Computed values

According to r2SCAN+rVV10, K2ZnO2 (Ibam, #72) has a net magnetic moment μ of 0.0 Bohr magnetons per atom. At the DFT-r2SCAN level, TbCo2In (Pmma) (remark: 4f moments left out; the magnetic order is undecided) shows a net magnetic moment μ of 0.0 Bohr magnetons per atom. According to DFT-r2SCAN, NiIr3 (Pm-3m, #221) has a net magnetic moment μ of 0.6 Bohr magnetons per atom. According to HSE06+D3, ZnInIO6 (P321, #150) has a net magnetic moment μ of 0.0 Bohr magnetons per atom. According to r2SCAN+rVV10, alpha-potassium tetrabromozincate has a net magnetic moment μ of 0.0 Bohr magnetons per atom. At the r2SCAN+rVV10 level, MgRh3H4 (Pm-3m, #221) shows a net magnetic moment μ of 0.0 Bohr magnetons per atom. According to r2SCAN+rVV10, AgAl5Se8 (F-43m, #216) has a net magnetic moment μ of 0.0 Bohr magnetons per atom. According to r2SCAN+rVV10, Ba2Rh (Fm-3m, #225) has a net magnetic moment μ of 0.0 Bohr magnetons per atom. According to DFT-r2SCAN, LaAuSn (P63mc, #186) has a net magnetic moment μ of 0.0 Bohr magnetons per atom. According to DFT-r2SCAN, KPt2P (P4/nmm, #129) has a net magnetic moment μ of 0.0 Bohr magnetons per atom. At the r2SCAN+U level, Ca2Ni2O5 (C2, #5) shows a net magnetic moment μ of 0.0 Bohr magnetons per atom. According to r2SCAN+rVV10, chalcopyrite cadmium silicon arsenide has a net magnetic moment μ of 0.0 Bohr magnetons per atom. At the r2SCAN+rVV10 level, Hg2ScTaO6 (R-3) shows a net magnetic moment μ of 0.0 Bohr magnetons per atom. At the BEEF-vdW level, CsNaBe2P2 (P-3m1) shows a net magnetic moment μ of 0.0 Bohr magnetons per atom. According to DFT-r2SCAN, HfPd2Pt (P4/mmm, #123) has a net magnetic moment μ of 0.0 Bohr magnetons per atom. At the DFT-PBEsol level, Sr3MgSnO6 (R-3c, #167) shows a net magnetic moment μ of 0.0 Bohr magnetons per atom.